{"compound": "KTl2Bi", "space_group": "Fm-3m, cubic", "method": "PBE", "mean atomic volume [A^3/atom]": 33.9}
{"compound": "scandium tantalate", "space_group": "Cmc2_1, orthorhombic", "method": "PBEsol", "mean atomic volume [A^3/atom]": 12.6}